DFT results

Calculations on one Cr atom on free-standing monolayer 1T-ZrS2 with one S vacancy in the upper face with r2SCAN+rVV10 (remark: not checked against measurements) yield a barrier to pass through the sheet from where it lands (from above) of 2.08 eV, a barrier to pass through the sheet from where it lands (from below) of 1.93 eV and a barrier to pass through the sheet from its deepest site of 2.13 eV.
Calculations on one O atom on a suspended h-BN monolayer with a N-centred tetravacancy (the N and its three nearest neighbours removed) with HSE06-D3(BJ) on r2SCAN+rVV10 geometries (remark: r2SCAN+rVV10 missed the one such barrier measured; bonds of the sheet break open; only between two bound sites, not for getting free; leaving the opening costs more; partly strain, at r2SCAN+rVV10's lattice constant) yield a barrier to pass through the sheet from where it lands of 0.04 eV.
Calculations on single Pb atom on unsupported 1H-phase WSe2 monolayer with a W vacancy and three of the Se atoms bonded to it also missing, cut from the upper face with HSE06+rVV10 on r2SCAN+rVV10 geometries (remark: not checked against measurements; leaving the opening costs more) yield a barrier to pass through the sheet from where it lands (from above) of 1.15 eV, a barrier to pass through the sheet from where it lands (from below) of 1.13 eV and a barrier to pass through the sheet from its deepest site of 1.26 eV.
With HSE06-D3(BJ) on r2SCAN+rVV10 geometries, we obtain for one F atom on free-standing graphene with a 21.8° tilt boundary of pentagons and heptagons (remark: r2SCAN+rVV10 missed the one such barrier measured; bonds of the sheet break open; the atom probably desorbs more easily than it passes; partly strain, at r2SCAN+rVV10's lattice constant) a barrier to pass through the sheet from where it lands of 5.29 eV.
Calculations on one C atom on free-standing graphene with a four-atom hole (one C and its three neighbours) with r2SCAN+rVV10 (remark: r2SCAN+rVV10 missed the one such barrier measured; the atom falls into the opening, which then holds it; leaving the opening costs more; changing places with one of the sheet's atoms may be far easier) yield a barrier to pass through the sheet from where it lands of 0.00 eV.
With rev-vdW-DF2 on r2SCAN+rVV10 geometries, we obtain for isolated V atom on substrate-free 1H-MoTe2 single layer with a through-thickness Te divacancy, one Te atom missing from each face at the same lateral site (remark: not checked against measurements; leaving the opening costs more) a barrier to pass through the sheet from where it lands of 0.92 eV.
Calculations on single Ca atom on free-standing monolayer 1H-WS2 with one S of the top layer substituted by O with rev-vdW-DF2 on r2SCAN+rVV10 geometries (remark: not checked against measurements; assumes that the spin changes freely) yield a barrier to pass through the sheet from where it lands (from above) of 7.14 eV and a barrier to pass through the sheet from where it lands (from below) of 6.37 eV.
With RPBE on r2SCAN+rVV10 geometries, we obtain for isolated Hf atom on substrate-free 1H-MoTe2 single layer with a through-thickness Te divacancy, one Te atom missing from each face at the same lateral site (remark: not checked against measurements; the saddle is unconfirmed; a trap on the path costs more to leave; leaving the opening costs more) a barrier to pass through the sheet from where it lands of 0.84 eV.
With rev-vdW-DF2 on r2SCAN+rVV10 geometries, we obtain for single Pb atom on free-standing monolayer 1H-WS2 with one S of the top layer substituted by O (remark: not checked against measurements; assumes that the spin changes freely) a barrier to pass through the sheet from where it lands (from above) of 8.12 eV and a barrier to pass through the sheet from where it lands (from below) of 8.01 eV.
With r2SCAN+rVV10, we obtain for one Ta atom adsorbed on 2% biaxially tensile-strained free-standing monolayer h-BN with a single B vacancy (remark: not checked against measurements; assumes that the spin changes freely; leaving the opening costs more) a barrier to pass through the sheet from where it lands of 0.68 eV.
Calculations on isolated Pb atom on defective free-standing ML GaS (one V_S, upper face) with HSE06+rVV10 on r2SCAN+rVV10 geometries (remark: not checked against measurements; assumes that the spin changes freely) yield a barrier to pass through the sheet from where it lands (from above) of 3.11 eV and a barrier to pass through the sheet from where it lands (from below) of 1.75 eV.
Calculations on one O atom on free-standing monolayer 1H-MoS2 lacking two S atoms, one from each face and as near each other as possible with r2SCAN+rVV10 (remark: r2SCAN+rVV10 missed the one such barrier measured; bonds of the sheet break open; only between two bound sites, not for getting free; assumes that the spin changes freely; leaving the opening costs more) yield a barrier to pass through the sheet from where it lands of 1.21 eV.
With r2SCAN+rVV10, we obtain for a single B atom on a pristine freestanding 1H-MoS2 monolayer (remark: r2SCAN+rVV10 missed the one such barrier measured; the top may be in a higher spin state; only between two bound sites, not for getting free; the top is a crossing of two spin states, not a saddle) a barrier to pass through the sheet from where it lands of 0.77 eV.
With r2SCAN+rVV10, we obtain for one Zr atom on free-standing pristine monolayer GaSe (remark: not checked against measurements; the atom pulls one of the sheet's from its place) a barrier to pass through the sheet from where it lands of 2.18 eV.
Calculations on Re single atom + V_Te(top) in free-standing 1H-MoTe2 monolayer with RPBE on r2SCAN+rVV10 geometries (remark: not checked against measurements; the top is a crossing of two electronic states; from below, a trap on the path costs more to leave; assumes that the spin changes freely) yield a barrier to pass through the sheet from where it lands (from above) of 4.35 eV.
With rev-vdW-DF2 on r2SCAN+rVV10 geometries, we obtain for one S atom on free-standing graphene with a six-atom hole (one ring) whose 6 rim atoms each carry one H (remark: r2SCAN+rVV10 missed the one such barrier measured; a trap on the path costs more to leave; partly strain, at r2SCAN+rVV10's lattice constant) a barrier to pass through the sheet from where it lands of 1.13 eV.